First-principles data

Cl-transfer step from adsorbed SiCl(CH<sub>3</sub>)<sub>2</sub> to the Ni(111) surface, SiCl(CH<sub>3</sub>)<sub>2</sub>* → Si(CH<sub>3</sub>)<sub>2</sub>* + Cl* | harmonic transition-state theory on r2SCAN+rVV10//rev-vdW-DF2 (remark: the same calculation in rev-vdW-DF2 missed its lab check on barriers) | decadic logarithm of the forward rate coefficient in s⁻¹ at 200 °C: 12.3 | decadic logarithm of the forward rate coefficient in s⁻¹ at 300 °C: 12.4 | decadic logarithm of the forward rate coefficient in s⁻¹ at 400 °C: 12.4 | log10 of the backward rate constant in site⁻¹ s⁻¹ at 300 °C and unit coverages: 7.6
non-crystalline In–Ga–Zn oxide with [In]:[Ga]:[Zn] = 5:1:3, H atom (neighbours In at 1.85 Å (which has 4 O), In at 2.17 Å (5 O); nearest O at 2.79 and 2.86 Å) at an O vacancy holding one H (charge +1; as H on metal; the missing O was bonded to 3 In and 1 Zn; nearest metals In at 1.9 Å, In at 2.5 Å, In at 2.5 Å, Zn at 2.6 Å and In at 3.3 Å) | LAK on r2SCAN geometries (remark: such values missed their lab check, which had only other elements; a learned potential made the glass; includes a lasting rearrangement of the glass) | C_Q (e²qQ/h) of ²H: 0.057 MHz | electric field gradient asymmetry parameter: 0.03
gas-phase dissociation GaF3(OMe2)⁻ (in loosely held pieces) → GaF2(OMe2)⁻ (as loosely held pieces) + F | ωB97M-V//ωB97X-D3(BJ) (remark: not checked against measurements) | dissociation energy D_0: 3.95 eV
Ge(100)-(2×1) surface made up of H–Ge–Ge–OH dimers with all OH groups on one side of the row, band of the O-H stretch of OH bonded to Ge (the higher in wavenumber of 2 such; one mode per cell) at the reacting site after the step O-H* + HfCl4 → O-HfCl3* + HCl, 1.3 nm² cell | DFT (PBEsol) (remark: the product may have lower forms) | bond length averaged over the stretching bonds: 0.975 Å